When one impact of a neutral 6.8 eV Xe atom on bare Pt(111) (incident at 45° from the normal, on a line that passes 1.72 Å from Pt at the top and 1.99 Å from Pt at the top, slab at 0 K, depths below the host's highest atom, negative above it) is calculated with r²SCAN molecular dynamics (remark: one trajectory, not a mean), the projectile KE after 1.3 fs is 6.86 eV, the projectile KE after 24 fs is 6.90 eV, the projectile KE after 44.4 fs is 6.90 eV, the projectile KE after 64.9 fs is 6.79 eV, the projectile KE after 85.7 fs is 6.25 eV and the projectile KE after 108.5 fs is 4.31 eV.